Calculations on Sn3S4Se2 (#146) with evGW0@r²SCAN yield a theoretical energy band gap of 2.26 eV.
Calculations on the ordered In0.6Ga0.4As0.8Sb0.2 (010) surface (#8) (4.2 Å thick film) with HSE yield a theoretical energy band gap of 2.10 eV.
Calculations on a two-dimensional crystal of AlMnTe4 (#10) (2-layer) with LDA (VWN) yield a theoretical energy band gap of 0.00 eV.
Calculations on the RhNb (110) surface (#51) (6.5 Å thick film) with GGA-PBEsol yield a theoretical energy band gap of 0.00 eV. When bulk RhNb (L1_0, P4/mmm) is measured, the band gap is 0 eV (a metal, no gap).
With HSE12, we obtain for the PtW4Ta5 (101) surface (#123) (12.7 Å thick film) a theoretical energy band gap of 0.00 eV.
Calculations on the Hf3Sb (110) surface (#82) (15.7 Å thick film) with HSE yield a theoretical energy band gap of 0.00 eV.
With HSE, we obtain for the Al2MoNb3C2 (11-20) surface (#156) (7.7 Å thick film) a theoretical energy band gap of 0.00 eV.
With DFT-LDA, we obtain for the (110) surface of NaGaO2 (I-42d) (7.3 Å film) a theoretical energy band gap of 2.37 eV.
Calculations on the ordered Cd0.25Hg0.25Zn0.5Te (010) surface (#8) (11.1 Å thick film) with HSE12 yield a theoretical energy band gap of 2.29 eV.
With r²SCAN, we obtain for SnGeSb3O10 (#5) a theoretical energy band gap of 0.00 eV.
Calculations on the Co3TaTi2 (101) surface (#123) (11.0 Å thick film) with GGA-PBEsol yield a theoretical energy band gap of 0.00 eV.
Calculations on the Ni2RhTe6 (11-20) surface (#162) (10.1 Å thick film) with optPBE-vdW yield a theoretical energy band gap of 0.00 eV.
With HSE, we obtain for the GaPd4Y5 (110) surface (#123) (4.9 Å thick film) a theoretical energy band gap of 0.00 eV.
With HSE06+D3(BJ), we obtain for germanium(IV) sulfide (#14) a theoretical energy band gap of 3.44 eV. As measured, GeS2 (amorphous) has an optical gap of 3.2 eV (298 K, approximate).
Calculations on bismuth oxyselenide (#15) with HSE yield a theoretical energy band gap of 1.91 eV.
With HISS, we obtain for the V2Ti2HfN5 (110) surface (#139) (8.5 Å thick film) a theoretical energy band gap of 0.00 eV.